Computed values

The yttrium-magnesium pair (Y$_{\mathrm{Hf}}$–Mg$_{\mathrm{Hf}}$) in monoclinic HfO$_{2}$ (charge 0, spin 1/2, about C1 symmetry, nucleus: O with 3 Hf at 2.06 to 2.12 Å, 2.56 Å from the atom with the most spin) was studied in PBEsol on HSE06 geometries, where its isotropic ¹⁷O hyperfine coupling a equals -6.88 MHz, its axial ¹⁷O hyperfine coupling b (A∥ = a + 2b) equals -11.1 MHz, its quadrupole coupling eQVzz/h of ¹⁷O equals -0.90 MHz and its net spin on the atom (in its Voronoi cell) equals 0.069 electrons.